DFT results

Task: estimate the PET-OMat-S (machine-learned potential) result for In5Sn3 in P4/mmm (remark: doubtful: it relaxed to a cell whose proportions differ from the given one's by over 8%).
Answer: elastic modulus C<sub>11</sub> 51.46 GPa, elastic modulus C<sub>12</sub> 33.77 GPa, elastic modulus C<sub>13</sub> 35.77 GPa, elastic modulus C<sub>33</sub> 43.16 GPa and elastic modulus C<sub>44</sub> 7.13 GPa

Q: What does PET-MAD-S 1.6 (machine-learned potential) give for Mg<sub>4</sub>Zn<sub>3</sub>HgF<sub>8</sub> in #166?
A: The elastic modulus C<sub>11</sub> is 83.26 GPa, the elastic modulus C<sub>12</sub> is 24.68 GPa, the elastic modulus C<sub>13</sub> is 1.06 GPa, the elastic modulus C<sub>33</sub> is 13.85 GPa, the elastic modulus C<sub>44</sub> is -10.31 GPa and the maximum zone-centre phonon frequency ω<sub>max</sub> of the modelled cell is 549.2 cm^-1.

Q: What does MEAM (force field) give for Fe<sub>2</sub>Al<sub>3</sub> in #139?
A: The elastic modulus C<sub>11</sub> is 99.35 GPa, the elastic modulus C<sub>12</sub> is 127.1 GPa, the elastic modulus C<sub>13</sub> is 105.7 GPa, the elastic modulus C<sub>33</sub> is 135.2 GPa and the elastic modulus C<sub>44</sub> is 61.45 GPa.

Q: What does EAM (force field) give for AgCuAl3 in P-3m1?
A: The elastic modulus C<sub>11</sub> is 30.17 GPa, the elastic modulus C<sub>12</sub> is 116.5 GPa, the elastic modulus C<sub>13</sub> is 59.83 GPa, the elastic modulus C<sub>33</sub> is 64.30 GPa and the elastic modulus C<sub>44</sub> is -8.16 GPa.

Task: estimate the PET-OMAD-S (machine-learned potential) result for YZnGa<sub>3</sub> in #107.
Answer: elastic modulus C<sub>11</sub> 82.15 GPa, elastic modulus C<sub>12</sub> 86.38 GPa, elastic modulus C<sub>13</sub> 52.51 GPa, elastic modulus C<sub>33</sub> 129.9 GPa and elastic modulus C<sub>44</sub> -9.36 GPa

Q: What does CHGNet 0.3.0 (machine-learned potential) give for MgSnCoF<sub>6</sub> in #149?
A: The elastic modulus C<sub>11</sub> is 60.06 GPa, the elastic modulus C<sub>12</sub> is 54.84 GPa, the elastic modulus C<sub>13</sub> is 27.48 GPa, the elastic modulus C<sub>33</sub> is 35.31 GPa and the elastic modulus C<sub>44</sub> is 18.51 GPa.

Q: What does SevenNet-0 (machine-learned potential) give for Sr<sub>3</sub>HfRu<sub>2</sub>O<sub>9</sub> in #164?
A: The elastic modulus C<sub>11</sub> is 217.0 GPa, the elastic modulus C<sub>12</sub> is 142.4 GPa, the elastic modulus C<sub>13</sub> is 115.5 GPa, the elastic modulus C<sub>33</sub> is 215.8 GPa, the elastic modulus C<sub>44</sub> is 8.01 GPa and the maximum zone-centre phonon frequency ω<sub>max</sub> of the modelled cell is 789.2 cm^-1.

Q: What does EAM (force field) give for NiAgCu<sub>4</sub>Al<sub>2</sub> in #160?
A: The elastic modulus C<sub>11</sub> is 166.4 GPa, the elastic modulus C<sub>12</sub> is 92.61 GPa, the elastic modulus C<sub>13</sub> is 71.32 GPa, the elastic modulus C<sub>33</sub> is 180.6 GPa and the elastic modulus C<sub>44</sub> is 15.40 GPa.

Task: estimate the SevenNet-0 (machine-learned potential) result for TiMo2Al2 in P4/mbm (remark: doubtful: it relaxed to a cell whose proportions differ from the given one's by over 8%).
Answer: elastic modulus C<sub>11</sub> -128.8 GPa, elastic modulus C<sub>12</sub> 406.3 GPa, elastic modulus C<sub>13</sub> 141.1 GPa, elastic modulus C<sub>33</sub> 205.2 GPa and elastic modulus C<sub>44</sub> 75.36 GPa

Task: estimate the SevenNet-0 (machine-learned potential) result for TiPdNiGa in #216.
Answer: elastic modulus C<sub>11</sub> 136.5 GPa, elastic modulus C<sub>12</sub> 157.3 GPa and elastic modulus C<sub>44</sub> 30.40 GPa

Q: What does SOGGA give for MgTe in P42/mnm (remark: doubtful: the cell is unstable against strain in DFT)?
A: The elastic modulus C<sub>11</sub> is 22.25 GPa, the elastic modulus C<sub>12</sub> is 39.52 GPa, the elastic modulus C<sub>13</sub> is 30.66 GPa, the elastic modulus C<sub>33</sub> is 59.05 GPa and the elastic modulus C<sub>44</sub> is 9.04 GPa.

Q: What does GGA-PBEsol give for SrAg<sub>2</sub>Te<sub>2</sub> in #164 (remark: doubtful: the cell is unstable against strain in DFT)?
A: The elastic modulus C<sub>11</sub> is 70.52 GPa, the elastic modulus C<sub>12</sub> is 39.33 GPa, the elastic modulus C<sub>13</sub> is 34.23 GPa, the elastic modulus C<sub>33</sub> is 68.29 GPa and the elastic modulus C<sub>44</sub> is -19.69 GPa.

Q: What does rigid-ion Morse (force field) give for GdCuO<sub>2</sub> in #166 (remark: doubtful: it relaxed to a cell whose proportions differ from the given one's by over 8%)?
A: The elastic modulus C<sub>11</sub> is 127.1 GPa, the elastic modulus C<sub>12</sub> is 40.21 GPa, the elastic modulus C<sub>13</sub> is 54.02 GPa, the elastic modulus C<sub>33</sub> is 330.9 GPa and the elastic modulus C<sub>44</sub> is -1.92 GPa.

Task: estimate the GGA-PBEsol result for Cu<sub>2</sub>GaAsSe<sub>4</sub> in #121 (remark: doubtful: the cell is unstable against strain in DFT).
Answer: elastic modulus C<sub>11</sub> 82.16 GPa, elastic modulus C<sub>12</sub> 63.23 GPa, elastic modulus C<sub>13</sub> 58.25 GPa, elastic modulus C<sub>33</sub> 79.34 GPa and elastic modulus C<sub>44</sub> -7.37 GPa

Task: estimate the PET-OMat-S (machine-learned potential) result for TiTa<sub>5</sub>Ge<sub>3</sub> in #146 (remark: doubtful: the cell is unstable against strain in DFT).
Answer: elastic modulus C<sub>11</sub> 191.3 GPa, elastic modulus C<sub>12</sub> 114.5 GPa, elastic modulus C<sub>13</sub> 116.7 GPa, elastic modulus C<sub>33</sub> 249.2 GPa and elastic modulus C<sub>44</sub> 60.26 GPa

Task: estimate the SevenNet-l3i5 (machine-learned potential) result for NaNbRhIn in #216.
Answer: elastic modulus C<sub>11</sub> 152.8 GPa, elastic modulus C<sub>12</sub> 129.8 GPa and elastic modulus C<sub>44</sub> -15.61 GPa

Task: estimate the MACE-MPA-0 (machine-learned potential) result for InNbO4 in I41/a (remark: doubtful: the cell is unstable against strain in DFT).
Answer: elastic modulus C<sub>11</sub> 106.5 GPa, elastic modulus C<sub>12</sub> 292.9 GPa, elastic modulus C<sub>13</sub> 73.99 GPa, elastic modulus C<sub>33</sub> 129.6 GPa and elastic modulus C<sub>44</sub> -19.04 GPa

Task: estimate the r²SCAN result for Ca<sub>5</sub>Ir<sub>3</sub>S<sub>9</sub>O<sub>3</sub> in #189 (remark: doubtful).
Answer: elastic modulus C<sub>11</sub> 52.11 GPa, elastic modulus C<sub>12</sub> 56.41 GPa, elastic modulus C<sub>13</sub> 35.82 GPa, elastic modulus C<sub>33</sub> 187.3 GPa, elastic modulus C<sub>44</sub> 37.35 GPa and maximum zone-centre phonon frequency ω<sub>max</sub> of the modelled cell 493.3 cm^-1

Q: What does GGA-PBEsol give for rhombohedral PbZrO<sub>3</sub> in #161 (remark: doubtful: two programs disagree under PBEsol)?
A: The elastic modulus C<sub>11</sub> is 222.7 GPa, the elastic modulus C<sub>12</sub> is 105.8 GPa, the elastic modulus C<sub>33</sub> is 149.0 GPa, the Poisson's ratio (Voigt–Reuss–Hill average) is 0.293 and the longitudinal acoustic velocity (polycrystalline average) is 4.781 km s⁻¹.

Task: estimate the MACE-MPA-0 (machine-learned potential) result for LaB<sub>8</sub> in #191 (remark: doubtful: the cell is unstable against strain in DFT).
Answer: elastic modulus C<sub>11</sub> 119.0 GPa, elastic modulus C<sub>12</sub> 136.4 GPa, elastic modulus C<sub>13</sub> 0.92 GPa, elastic modulus C<sub>33</sub> 51.95 GPa and elastic modulus C<sub>44</sub> -28.56 GPa

Task: estimate the LDA result for NaGaSe<sub>2</sub> in #122.
Answer: elastic modulus C<sub>11</sub> 71.43 GPa, elastic modulus C<sub>12</sub> 29.73 GPa, elastic modulus C<sub>13</sub> 30.34 GPa, elastic modulus C<sub>33</sub> 26.76 GPa, elastic modulus C<sub>44</sub> 17.12 GPa and maximum zone-centre phonon frequency ω<sub>max</sub> of the modelled cell 266.5 cm^-1

Q: What does EAM (force field) give for WPtAu in #129 (remark: doubtful: it relaxed to a cell whose proportions differ from the given one's by over 8%)?
A: The elastic modulus C<sub>11</sub> is 205.8 GPa, the elastic modulus C<sub>12</sub> is 119.5 GPa, the elastic modulus C<sub>13</sub> is 163.7 GPa, the elastic modulus C<sub>33</sub> is 164.8 GPa and the elastic modulus C<sub>44</sub> is 54.19 GPa.

Q: What does PET-OMat-S (machine-learned potential) give for Tl<sub>2</sub>TaCl<sub>6</sub> in #164?
A: The elastic modulus C<sub>11</sub> is 18.26 GPa, the elastic modulus C<sub>12</sub> is 6.93 GPa, the elastic modulus C<sub>13</sub> is -0.67 GPa, the elastic modulus C<sub>33</sub> is 4.62 GPa, the elastic modulus C<sub>44</sub> is -0.33 GPa and the maximum zone-centre phonon frequency ω<sub>max</sub> of the modelled cell is 324.2 cm^-1.

Task: estimate the PET-OMat-S (machine-learned potential) result for Ca<sub>2</sub>BiAs in #123.
Answer: elastic modulus C<sub>11</sub> 45.03 GPa, elastic modulus C<sub>12</sub> 71.66 GPa, elastic modulus C<sub>13</sub> 14.28 GPa, elastic modulus C<sub>33</sub> 85.04 GPa and elastic modulus C<sub>44</sub> 6.73 GPa

Task: estimate the MEAM (force field) result for VNi in #123.
Answer: elastic modulus C<sub>11</sub> 291.5 GPa, elastic modulus C<sub>12</sub> 120.7 GPa, elastic modulus C<sub>13</sub> 151.2 GPa, elastic modulus C<sub>33</sub> 439.4 GPa and elastic modulus C<sub>44</sub> 113.7 GPa

Q: What does GGA-PBEsol give for ZrRh<sub>5</sub>In<sub>4</sub> in #123 (remark: doubtful: the cell is unstable against strain in DFT)?
A: The elastic modulus C<sub>11</sub> is 168.9 GPa, the elastic modulus C<sub>12</sub> is 225.8 GPa, the elastic modulus C<sub>13</sub> is 130.2 GPa, the elastic modulus C<sub>33</sub> is 262.0 GPa and the elastic modulus C<sub>44</sub> is 77.47 GPa.

Task: estimate the SevenNet-0 (machine-learned potential) result for Au<sub>2</sub>GeSb in #166 (remark: doubtful: it relaxed to a cell whose proportions differ from the given one's by over 8%).
Answer: elastic modulus C<sub>11</sub> 98.43 GPa, elastic modulus C<sub>12</sub> 79.25 GPa, elastic modulus C<sub>13</sub> 70.99 GPa, elastic modulus C<sub>33</sub> 78.32 GPa and elastic modulus C<sub>44</sub> 15.03 GPa

Task: estimate the r²SCAN result for Hf<sub>3</sub>Pb in #194 (remark: doubtful: the cell is unstable against strain in DFT).
Answer: elastic modulus C<sub>11</sub> 81.94 GPa, elastic modulus C<sub>12</sub> 189.0 GPa, elastic modulus C<sub>13</sub> 71.02 GPa, elastic modulus C<sub>33</sub> 204.1 GPa and elastic modulus C<sub>44</sub> 33.32 GPa

Q: What does MACE-MPA-0 (machine-learned potential) give for CaNi<sub>4</sub>Si<sub>6</sub> in #121?
A: The elastic modulus C<sub>11</sub> is 208.2 GPa, the elastic modulus C<sub>12</sub> is 69.10 GPa, the elastic modulus C<sub>13</sub> is 75.83 GPa, the elastic modulus C<sub>33</sub> is 241.9 GPa and the elastic modulus C<sub>44</sub> is 68.69 GPa.

Task: estimate the r²SCAN result for BaSrTi<sub>2</sub>O<sub>6</sub> in #160.
Answer: elastic modulus C<sub>11</sub> 283.4 GPa, elastic modulus C<sub>12</sub> 85.57 GPa, elastic modulus C<sub>13</sub> 46.80 GPa, elastic modulus C<sub>33</sub> 255.2 GPa, elastic modulus C<sub>44</sub> 43.07 GPa and alloy formation enthalpy from the R3m parent compounds BaTiO<sub>3</sub> and SrTiO<sub>3</sub> 9.346 meV per atom

Q: What does GGA-PBEsol give for Rb2InBr5 in P4/mmm?
A: The elastic modulus C<sub>11</sub> is 23.31 GPa, the elastic modulus C<sub>12</sub> is 2.10 GPa, the elastic modulus C<sub>13</sub> is 4.18 GPa, the elastic modulus C<sub>33</sub> is 42.58 GPa, the elastic modulus C<sub>44</sub> is -0.55 GPa and the maximum zone-centre phonon frequency ω<sub>max</sub> of the modelled cell is 195.5 cm^-1.

Q: What does PET-OMat-S (machine-learned potential) give for Ti<sub>4</sub>VPd<sub>3</sub> in #123?
A: The elastic modulus C<sub>11</sub> is 139.5 GPa, the elastic modulus C<sub>12</sub> is 139.7 GPa, the elastic modulus C<sub>13</sub> is 143.1 GPa, the elastic modulus C<sub>33</sub> is 161.2 GPa and the elastic modulus C<sub>44</sub> is 65.35 GPa.